Computed values

compound	space group	system	functional	remark	result
Pd2Si	P-62m, #189	B trapped at a vacancy of Pd, energetically preferred site on the palladium sublattice, boron adjacent to 2 Si and 4 Pd	r²SCAN+rVV10 on rescaled r²SCAN geometries	not checked against measurements; a site further from the vacancy may bind it more	vacancy trapping energy of interstitial boron neglecting zero-point energy (positive when trapping is favorable) -0.04 eV; vacancy trap binding energy for the boron interstitial (attraction positive, r2SCAN ZPVE included) -0.04 eV
TiSi2	Cmcm, #63	B trapped at a vacancy of Si, energetically most favorable Si site, B adjacent to 2 Si and 6 Ti	r2SCAN	not checked against measurements	vacancy trapping energy of interstitial boron neglecting zero-point energy (positive when trapping is favorable) 2.67 eV; interstitial B–vacancy binding energy including zero-point energy (positive = attractive) 2.72 eV